Within RPBE, Zr diffusion along the coincidence interface of Ir(111) with Ti-terminated TiN(111) (matched at 16:13 surface cells, rotated by 13.9°, TiN strained by 0.8% and 0.8%) (remark: the same calculation in r2SCAN missed its lab check; an idealized interface; metastable, as the host can rebuild around the defect) is found to have a migration energy of the substitutional zirconium–iridium vacancy complex along [-101] of 2.46 eV and a migration energy of the substitutional zirconium–iridium vacancy complex along [1-21] of 2.46 eV.